Calculated properties

Compound & Space group & Case & Functional & Remark & Result \\
\hline
amorphous InGaZnO4 quenched at 270 K/ps & - & O atom (bonded to 2 In and 1 Zn at 1.93 to 2.07 Å), pristine structure from quench run 8 & r²SCAN with semicore states & such values missed their lab check; a learned potential made the glass & ¹⁷O quadrupolar coupling constant C_Q 4.37 MHz \\
bixbyite In2O3 & Ia-3 & Li_In defect, In(C2) site, q = -2, without phonon-carrier scattering, n_def = 1e20 cm⁻³, T = 300 K, RTA & HSE06 (partly with r²SCAN force constants) + T-matrix and Boltzmann transport & the same calculation in r2SCAN missed its lab check on dopants that give free carriers; the defect's scattering is probably a little low; the change in the bonds probably reaches beyond the atoms calculated; rough, as an atom is too loosely held to be harmonic & vibrational frequency below which modes carry 50% of the phonon heat flux 1.2 THz; cutoff phonon mean free path for 50% accumulation of κ_lat 150 nm \\
Si(100)-(2×1), with one H on each dimer atom & - & etch step (*Ge)(*Si)(*SiH)SiF + HF(g) → (*Si)(*SiH)SiF2 + *GeH (HF breaking the Si-Ge back bond; Ge in place of one of the site's Si neighbours), 1.18 nm² cell & transition-state theory on ωB97M-V//r²SCAN+rVV10 with a CCSD(T) cluster correction & r2SCAN+rVV10 missed its lab check on barriers & log10 of the reaction rate per free site (s⁻¹) from the gas at 1 Torr and 25 °C -20.6; log10 of the reaction rate per free site (s⁻¹) from the gas at 1 Torr and 250 °C -10.5; log10 of the reaction rate per free site (s⁻¹) from the gas at 1 Torr and 600 °C -5.0; log10 of the rate coefficient in s⁻¹ for crossing the activation barrier from the adsorbed state, 25 °C -16.1; log10 of the rate coefficient in s⁻¹ for crossing the activation barrier from the adsorbed state, 250 °C -3.9; log10 of the rate coefficient in s⁻¹ for crossing the activation barrier from the adsorbed state, 600 °C 2.5 \\
amorphous Si3N4 with 4.3 NH2 and 4.3 NH per nm² & - & reaction N-H* + Ru(EtCp)(dmpd) → N-Ru(EtCp)* + Hdmpd (Ru(EtCp)(dmpd) = (2,4-dimethylpentadienyl)(ethylcyclopentadienyl)ruthenium) at a full inhibitor layer of butanal (bound by butanal → C4H8O*; 0.9 per nm²), 1.16 nm² cell, gas at 10 Pa & transition-state theory on rev-vdW-DF2//r²SCAN+rVV10 & not checked against measurements; its edge-sharing tetrahedra may be unusually reactive; one patch of a glass that a learned potential made; the slab has a lower form; with estimated vibrations & Arrhenius activation energy for desorption of the gaseous product at 250 °C 0.74 eV; log10 of the desorption rate constant of the gaseous product in s⁻¹ at 250 °C 12.9 \\
aqueous Nb-O scission with HF as the etching species (NbO(OH)2-ONbO(OH)2 cluster for Nb2O5) & - & pathway with the entering group first bound to the metal, at 1 M etchant with 3 more explicit waters & ωB97M-V/SMD//B3LYP-D4 & this method missed its lab check; no saddle was found, so a constrained structure stands in for it; includes the metal's uptake of water; the metal may hold too few waters; forms with a further bridge, which can be much lower, were left out & electronic energy of the second transition state (Nb–O bond breaking) with respect to the isolated reactants -84.5 kJ/mol \\
elementary step MoO(NH)Cl3* → MoONCl3* + H* on β-Mo2N(001) (Mo/N termination) & - & - & harmonic transition-state theory on r²SCAN+rVV10//rev-vdW-DF2 & the same calculation in rev-vdW-DF2 missed its lab check on barriers; a much lower path may exist & log10 of the forward rate coefficient in s⁻¹ at 200 °C -4.6; log10 of the forward rate coefficient in s⁻¹ at 300 °C -1.3; log10 of the forward rate coefficient in s⁻¹ at 400 °C 1.0; log10 of the reverse reaction rate per site in s⁻¹ at unit coverages and 300 °C 3.9 \\
molybdenite (MoS2) & P6_3/mmc & C_S defect, C_3v-symmetric center with charge 0, 2H host at measured lattice parameters & RPBE & - & mean separation of the defect's carbon atom from 3 neighbouring molybdenum atoms 2.023 angstrom \\
anatase TiO2 with 1 Mg for Ti and 1 W for Ti in 8 formula units & - & lowest arrangement found, stress-free, space group P-42m, the ideal anatase cell's axes a ≤ b & DFT-LDA & not checked against measurements & a 3.750 angstrom; b lattice parameter 3.750 angstrom; unit-cell edge length c 9.603 angstrom; unit-cell volume per formula unit (V/Z) 33.77 Å3 \\